Calculations on Sr3Al2N4 (Pnna) with r²SCAN+rVV10 yield an atomic volume of 15.5 Å³ per atom.